Calculated properties

At the rev-vdW-DF2 level, an In(Sn) center in Pd5Sn2 in C2/c, No. 15 (1/8 substitution) shows a density of electronic states g(E) within roughly 0.4 eV on either side of the Fermi level of 0.393 states/eV per atom.

At the PET-OMat-S (machine-learned potential) level, BaSnRhGe2 in Fmm2 shows a Voigt–Reuss–Hill shear modulus of 30.61 GPa, a VRH-averaged elastic modulus E of 80.06 GPa, a Poisson's ratio ν_H in the Hill approximation of 0.308, a speed of sound (longitudinal, polycrystalline) of 3.942 km s⁻¹, a transverse acoustic velocity v_T in polycrystalline form of 2.078 km s⁻¹ and a Debye temperature Θ_D from the average sound velocity of 241.1 K.